DFT results

HSE gives LaRu2GeAs (I4mm) a calculated E_gap of 0.00 eV.
r2SCAN+U shifted to the HSE06 gap gives VCeLi2O4 (I-4m2) a long-wavelength refractive index of 2.29, a high-frequency dielectric constant ε∞ of 5.24, a real refractive index (589 nm) of 2.96, a long-wavelength birefringence of 0.129, a Δn(589 nm) of 0.285 and a direct absorption edge (α = 1 μm⁻¹) of 2.10 eV.